| formula | symmetry | functional | imaginary part of the dielectric constant due to interband transitions at 0.5 eV | imaginary part of the dielectric constant due to interband transitions at 0.75 eV | imaginary part of the dielectric constant due to interband transitions at 1 eV | imaginary part of the dielectric constant due to interband transitions at 1.25 eV | imaginary part of the dielectric constant due to interband transitions at 1.5 eV | imaginary part of the dielectric constant due to interband transitions at 2 eV |
|---|---|---|---|---|---|---|---|---|
| Sr2Rh2As | C2/c | DFT-r2SCAN | 24 | 32 | 32 | 24 | 19 | 17 |
| TaSnBa2O6 | I4/m | DFT-r2SCAN | 0.00 | 0.00 | 0.00 | 0.00 | 0.29 | 0.37 |
| CrMo2Nb | F-43m | DFT-r2SCAN | 90 | 46 | 31 | 41 | 54 | 32 |
| InPt3 | I4/mmm | DFT-r2SCAN | 57 | 54 | 58 | 45 | 41 | 31 |